[optB88-vdW//rev-vdW-DF2] HCOOH* → CHOH* + O* on Rh(111) with 2.5 Me-amd per nm², 1.57 nm² cell, Me-amd: N,N'-dimethylacetamidinate (remark: the same calculation in rev-vdW-DF2 missed its lab check on clean surfaces' barriers; the barrier may be too high, as the path starts above the reactants' lowest state; the clean surface's value is doubtful; the clean surface's cell may differ in width): change in transition-state energy from the clean surface, with both energies relative to the gas = -0.16 eV
[r2SCAN+rVV10//rev-vdW-DF2] the reaction Ir(MeCp)(chd)* → Ir(cyclo[CH2CHCHCHCHCH])(MeCp)* + H* on Ir(211) precovered with 7.7 CO per nm², 1.82 nm² cell, chd: 1,3-cyclohexadiene (remark: the same calculation in rev-vdW-DF2 missed its lab check on clean surfaces' barriers; the clean surface's value is doubtful; it binds differently on the clean surface; the top lies below the separated reactants or products): change in transition-state energy from the clean surface, with both energies relative to the gas = 2.05 eV
[optB88-vdW//rev-vdW-DF2] elementary step SiH3CH3* → CH3* + SiH3* on the Si-terminated tetragonal MoSi2(112) slab bearing 16.9 F per nm², periodic surface cell of 1.24 square nanometres (remark: the same calculation in rev-vdW-DF2 missed its lab check on clean surfaces' barriers; the layer has a lower arrangement that the search missed; the surface itself rearranges; the layer rearranges into a higher form than its reference, and a lower one may exist; may include a further rebuilding of the surface; the clean surface was searched harder than the layer; it binds differently on the clean surface): change in transition-state energy from the clean surface, with both energies relative to the gas = 2.12 eV
[RPBE//rev-vdW-DF2] CH3CH(CH3)OH(ads) → CH3CH(CH2)OH(ads) + H(ads) on chd-precovered (1.9 nm⁻²) Ru(0001), 1.59 nm² cell, chd: 1,3-cyclohexadiene (remark: the clean surface's cell may differ in width): change in transition-state energy from the clean surface, with both energies relative to the gas = 0.53 eV
[rev-vdW-DF2] the reaction SiCl3* → SiCl2* + Cl* on Ru/Si-terminated CsCl-type RuSi(110) precovered with 14.4 Si per nm², 0.97 nm² cell (remark: this method missed its lab check on clean surfaces' barriers; the clean surface's value is doubtful): change in transition-state energy from the clean surface, with both energies relative to the gas = 0.56 eV
[rev-vdW-DF2] the reaction Mo(CH2CHCH2)Cp(CO)2* → Mo(CH2CCH2)Cp(CO)2* + H* on Mo(321) precovered with 1.8 (Cp) per nm², 1.67 nm² cell (remark: this method missed its lab check on clean surfaces' barriers; the clean surface was searched harder than the layer; it binds differently on the clean surface): change in transition-state energy from the clean surface, with both energies relative to the gas = 0.94 eV
[optB88-vdW//rev-vdW-DF2] the reaction Co(Me-amd)2* + H* → Co(Me-amd)* + HMe-amd* on Si-terminated CoSi2(111) precovered with 8.1 H per nm², 1.49 nm² cell, HMe-amd: N,N'-dimethylacetamidine, Me-amd: N,N'-dimethylacetamidinate (remark: the same calculation in rev-vdW-DF2 missed its lab check on clean surfaces' barriers; the layer has a lower arrangement that the search missed; the clean surface's cell may differ in width): change in transition-state energy from the clean surface, with both energies relative to the gas = 0.11 eV
[optB88-vdW//rev-vdW-DF2] H transfer from adsorbed Si3H8 to the surface, leaving adsorbed SiH3SiHSiH3, on Si-terminated C54-TiSi2(111) already bearing 3.7 N(CH3)2 per square nanometer, periodic surface cell of 1.36 square nanometres (remark: the same calculation in rev-vdW-DF2 missed its lab check on clean surfaces' barriers; the layer rearranges into a higher form than its reference, and a lower one may exist; it binds differently on the clean surface; the clean surface's value is doubtful): change in transition-state energy from the clean surface, with both energies relative to the gas = 0.78 eV
[rev-vdW-DF2] the reaction WOCl4* → WOCl3* + Cl* on Si-terminated tetragonal WSi2(112) precovered with 7.2 H per nm², 1.24 nm² cell (remark: this method missed its lab check on clean surfaces' barriers; the layer rearranges into a higher form than its reference, and a lower one may exist; the clean surface was searched harder than the layer; DFT didn't follow the whole path; the clean surface's value is doubtful; it binds differently on the clean surface): change in transition-state energy from the clean surface, with both energies relative to the gas = 1.17 eV
[RPBE//rev-vdW-DF2] the reaction SiH3N(CH3)2* → N(CH3)2* + SiH3* on Si-terminated TaSi2(10-12) precovered with 3.9 N(CH3)2 per nm², 1.53 nm² cell (remark: the barrier may be far too high, as the path may not begin at the reactant's lowest pose; the layer rearranges into a higher form than its reference, and a lower one may exist; a lower path, on which other bonds change too, may exist; it binds differently on the clean surface): change in transition-state energy from the clean surface, with both energies relative to the gas = 2.49 eV
[rev-vdW-DF2] reaction Ni(iPr-amd)2* → Ni(iPr-amd)* + iPr-amd* on Ni/Si-terminated NiSi(111) precovered with 0.6 iPr-amd per nm², 1.54 nm² cell, iPr-amd: N,N'-diisopropylacetamidinate (remark: this method missed its lab check on clean surfaces' barriers; the surface itself rearranges; the layer rearranges into a higher form than its reference, and a lower one may exist; the clean surface was searched harder than the layer; DFT didn't follow the whole path; it binds differently on the clean surface; the clean surface's value is doubtful): change in transition-state energy from the clean surface, with both energies relative to the gas = 1.50 eV
[rev-vdW-DF2] the reaction Si2H6* → SiH3SiH2* + H* on Co/Si-terminated CoSi(100) precovered with 1.3 iPr-amd per nm², 1.56 nm² cell, iPr-amd: N,N'-diisopropylacetamidinate (remark: this method missed its lab check on clean surfaces' barriers; the clean surface's cell may differ in width): change in transition-state energy from the clean surface, with both energies relative to the gas = 0.28 eV
[r2SCAN+rVV10//rev-vdW-DF2] reaction AlH3(N(CH3)3)* → AlH3* + N(CH3)3* on Al/Ni-terminated NiAl(110) precovered with 3.0 (EtCp) per nm², periodic surface cell of 1.64 square nanometres (remark: the same calculation in rev-vdW-DF2 missed its lab check on clean surfaces' barriers; the layer rearranges into a higher form than its reference, and a lower one may exist; only an estimate, as no saddle converged; the clean surface's cell may differ in width; the clean surface's value is doubtful): change in transition-state energy from the clean surface, with both energies relative to the gas = 0.56 eV
[RPBE//rev-vdW-DF2] reaction AlH(CH3)2* → Al(CH3)2* + H* on Al-terminated RuAl(100) precovered with 1.9 dmbd per nm², 1.61 nm² cell, dmbd: 2,3-dimethylbutadiene (remark: the clean surface's cell may differ in width): change in transition-state energy from the clean surface, with both energies relative to the gas = 0.89 eV